- ferrous fluoride (space group Pa-3): r²SCAN density 4.67 g/cm³, energy relative to the most stable decomposition products 33 meV per atom, crystal binding energy relative to isolated atoms 4.48 eV/atom [measured: FeF2 (P42/mnm): cohesive energy = 4.29 eV per atom (heats of formation); FeF2 (rutile, P42/mnm): density = 4.28 g/cm³]
- sinoite (disilicon dinitride oxide): DD-RSH-CAM calculated energy band gap 8.2 eV
- titanium chromium carbide Ti3CrC4 (space group P6_3/mmc): r²SCAN formation enthalpy -0.7 eV/atom
- MoO22Sn2Sr2V4W (space group P1): DD-RSH-CAM with spin-orbit coupling calculated energy band gap 5.9 eV